DFT results

HSE06 gives the (11-20) surface of ScZr2Rh4Zn (R-3m) (9.0 Å film) a theoretical band gap E$_{g}$ of 0.00 eV.
PBEsol predicts that ThPbI5Br (Cc) has a largest normal-mode wavenumber at the simulation cell's Brillouin-zone center of 180.2 cm^-1, a mixing enthalpy with respect to P$\bar{3}$1c ThPbI$_{6}$ and P$\bar{3}$1c ThPbBr$_{6}$ of 2.239 meV per atom and a hole effective mass (harmonic mean over directions) of 0.500 m_0.